First-principles data

* amorphous phase of InGaZnO4 (270 K/ps quench), O atom (bonded to 1 In, 1 Ga and 2 Zn; 3.03 Å from the defect) at an O vacancy (charge +2; the missing O was bonded to 1 In and 3 Zn; nearest metals Zn at 1.9 Å, Zn at 2.1 Å, In at 2.6 Å, Zn at 2.9 Å and Ga at 3.3 Å): HSE06 on r²SCAN geometries (remark: such values missed their lab check; a learned potential made the glass; includes a lasting rearrangement of the glass) C_Q (e²qQ/h) of ¹⁷O -2.83 MHz
* amorphous In-Ga oxide (In:Ga = 3:1), O atom (bonded to 4 In; 2.54 Å from the defect) at an O vacancy holding two H (charge 0; as two H on metals; the missing O was bonded to 3 In; nearest metals In at 1.9 Å, In at 2.1 Å, In at 2.1 Å, In at 3.7 Å and In at 3.7 Å): HSE06 on r²SCAN geometries (remark: such values missed their lab check; a learned potential made the glass) C_Q (e²qQ/h) of ¹⁷O 2.94 MHz
* amorphous oxide of In and Zn in the atomic ratio 1:3, O atom (bonded to 1 In and 2 Zn at 1.88 to 2.12 Å), defect-free, quenched sample 2: r2SCAN (remark: such values missed their lab check; a learned potential made the glass) C_Q (e²qQ/h) of ¹⁷O 3.51 MHz, EFG asymmetry parameter η 0.42
* amorphous In-Ga-Zn oxide (In:Ga:Zn = 2:1:1), O atom (bonded to 2 In and 2 Zn; 3.26 Å from the defect) at interstitial H (charge -1; as H on metal; nearest metals Ga at 1.9 Å, In at 2.0 Å, Zn at 2.5 Å, In at 3.0 Å and In at 3.1 Å): r2SCAN (remark: such values missed their lab check; a learned potential made the glass; usually not the lowest form at this charge) C_Q (e²qQ/h) of ¹⁷O -0.85 MHz, EFG asymmetry parameter η 0.18
* a-In–Ga–Zn–O with cation ratio In:Ga:Zn = 2:2:1, O atom (bonded to 2 In and 2 Ga; 3.13 Å from the defect) at interstitial H (charge -1; as H on metal; nearest metals In at 1.8 Å, In at 2.1 Å, Ga at 3.3 Å, Zn at 3.4 Å and In at 3.6 Å): LAK on r²SCAN geometries (remark: such values missed their lab check; a learned potential made the glass; usually not the lowest form at this charge) C_Q (e²qQ/h) of ¹⁷O -2.99 MHz